Simulation summary

| Formula | Space group | System | Functional | Remark | Result |
|---|---|---|---|---|---|
| trigonal N7Nb3Ta2V2 | P3m1 | Cl_N defect (site 4 of 7), x_Cl = 4.76% | r2SCAN | doubtful | net spin moment of the cell 0.196 μB; largest spin moment on one atom 0.061 μB |
| rhombohedral Bi2O6SrZr | R3 | Sn_Bi defect (site 2 of 2), substituted fraction x = 1/8 | PBEsol | - | net spin moment of the cell 1 μB; largest spin moment on one atom 0.186 μB |
| RbMnI3 | P63/mmc | Co substituting for Mn, 1 in 6 | r2SCAN | - | net spin moment of the cell 2 μB; largest spin moment on one atom 4.458 μB |
| triclinic F3Na2O4SV | P-1 | neutral Va_Na defect (next to 2 F and 5 O), 44 atoms/cell | r2SCAN | - | net spin moment of the cell 7 μB; largest spin moment on one atom 1.510 μB |
| trigonal Ba5Nb4O15 | P-3m1 | Co_Nb defect (3-fold site), substituted fraction x = 1/4 | PBEsol+SOC | - | net spin moment of the cell 2.002 μB; largest spin moment on one atom 1.116 μB; largest orbital moment on one atom, in size 0.011 μB |
| rhombohedral Cs3PS3 | R3m | neutral Li_i defect, 56 atoms/cell | r2SCAN | - | net spin moment of the cell 1 μB; largest spin moment on one atom 0.313 μB |
| hexagonal diamond Si | P63/mmc | Nb substituting for Si, 1 in 36 | r2SCAN | - | net spin moment of the cell 1 μB; largest spin moment on one atom 0.630 μB |
| tetragonal MgO6Ta2 | P4_2/mnm | Te_Ta defect, substituted fraction x = 1/8 | PBEsol | doubtful | net spin moment of the cell 0.332 μB; largest spin moment on one atom 0.065 μB |
| orthorhombic Al3As2BP2 | Pmm2 | neutral v_B defect, 72 atoms/cell | PBEsol | doubtful | net spin moment of the cell 0.197 μB; largest spin moment on one atom 0.017 μB |
| Rb2TaSCl5 | I4mm | As substituting for S, 1 in 4 | r²SCAN+D3(BJ)-ATM | - | net spin moment of the cell 1 μB; largest spin moment on one atom 0.397 μB |
| trigonal Hg4MgS8Zn3 | P3m1 | neutral v_Hg defect (site 4 of 4), 48 atoms/cell | r²SCAN+rVV10 | doubtful: the moment doesn't fit the electron count, so bands are partly filled on this k-mesh | net spin moment of the cell 0.512 μB; largest spin moment on one atom 0.158 μB |
| hexagonal F14Sr4Zn3 | P-62m | O_F defect (site 4 of 4), substituted fraction x = 1/28 | PBEsol | - | net spin moment of the cell 1 μB; largest spin moment on one atom 0.432 μB |
| RbLaMo2O8 | P4/nnc | neutral Mo vacancy, 24-atom cell | LDA | - | net spin moment of the cell 2 μB; largest spin moment on one atom 0.504 μB |
| monoclinic HfMg2O10Ti3 | Cm | vanadium on the titanium site (site 3 of 3), x_V = 16.7% | OFR2 | - | net spin moment of the cell 0.999 μB; largest spin moment on one atom 0.930 μB |
| 1T-Se2Sn | - | Co_Sn defect, substituted fraction x = 1/9 | rVV10 | doubtful | net spin moment of the cell 0.337 μB; largest spin moment on one atom 0.021 μB |
| Gd2ZnO4 | C2/m | neutral Gd vacancy (site 2 of 2), 28-atom cell | PBEsol | - | net spin moment of the cell 46 μB; largest spin moment on one atom 6.796 μB |
| beta-Sr2SiO4 | P21/c | Ru substituting for Sr (17-fold site), 1 in 8 | BLYP | doubtful: the run may have ended in a false, metastable or unconverged electronic or spin state | net spin moment of the cell 2 μB; largest spin moment on one atom 1.662 μB |
| tetragonal Ba2LaNbO6 | I4/m | neutral v_La defect, 40 atoms/cell | r2SCAN | - | net spin moment of the cell 3 μB; largest spin moment on one atom 0.481 μB |
| tetragonal FeGa3 | P4_2/mnm | Te_Ga defect (3-fold site), substituted fraction x = 1/24 | r²SCAN+rVV10 | doubtful | net spin moment of the cell 1 μB; largest spin moment on one atom 0.908 μB |
| tetragonal WO3 | P4/ncc | Pt substituting for W, 1 in 8 | r2SCAN | - | net spin moment of the cell 2 μB; largest spin moment on one atom 0.759 μB |
| YSc4In3N8 | P2/m | neutral In vacancy (site 2 of 2), 32-atom cell | HLE16 | doubtful | net spin moment of the cell 3.001 μB |
| cubic K2N6NiO12Pb | Fm-3 | neutral v_N defect, 44 atoms/cell | r²SCAN+rVV10 | - | net spin moment of the cell 5 μB; largest spin moment on one atom 1.519 μB |
| trigonal ordered InP0.5As0.5 | P3m1 | neutral v_As defect (site 3 of 4), 48 atoms/cell | TM | doubtful: the moment doesn't fit the electron count, so bands are partly filled on this k-mesh | net spin moment of the cell 0.877 μB; largest spin moment on one atom 0.096 μB |
| tetragonal GaGeNaS4 | I-4 | Fe_Ge defect, substituted fraction x = 1/4 | PBEsol | - | net spin moment of the cell 4 μB; largest spin moment on one atom 2.774 μB |
| hexagonal AmCO5Rb | P6_3/mmc | neutral v_O defect (3-fold site), 48 atoms/cell | PBEsol | - | net spin moment of the cell 24 μB; largest spin moment on one atom 3.364 μB |
| cubic BeTe | F-43m | Si_Te defect, substituted fraction x = 1/27 | PBEsol | doubtful: the moment doesn't fit the electron count, so bands are partly filled on this k-mesh | net spin moment of the cell 1.25 μB; largest spin moment on one atom 0.250 μB |
| monoclinic AsIn4P2Sb | Pm | neutral Sb_In defect (site 7 of 8), 32 atoms/cell | r²SCAN+D4 | doubtful | net spin moment of the cell 0.111 μB; largest spin moment on one atom 0.021 μB |
| alpha-N3Rb | - | Ba_Rb defect, substituted fraction x = 1/8 | r2SCAN | doubtful | net spin moment of the cell 0.334 μB; largest spin moment on one atom 0.015 μB |
| monoclinic AlGa5NP5 | Pm | neutral v_Ga defect (site 5 of 5), 24 atoms/cell | r2SCAN | doubtful: the moment doesn't fit the electron count, so bands are partly filled on this k-mesh | net spin moment of the cell 2.014 μB; largest spin moment on one atom 0.421 μB |
| rhombohedral As4Ga8PSb3 | R3m | neutral v_Sb defect (site 2 of 3), 48 atoms/cell | vdW-DF2 | doubtful | net spin moment of the cell 0.066 μB; largest spin moment on one atom 0.005 μB |
| tetragonal CaCr2O8Sr | I-4m2 | neutral v_Cr defect (site 2 of 2), 36 atoms/cell | vdW-DF-cx | - | net spin moment of the cell 6 μB; largest spin moment on one atom 1.460 μB |
| stannite-type Cu2SiTe4Zn | - | vanadium on the zinc site, substituted fraction x = 1/5 | r2SCAN | - | net spin moment of the cell 3 μB; largest spin moment on one atom 2.702 μB |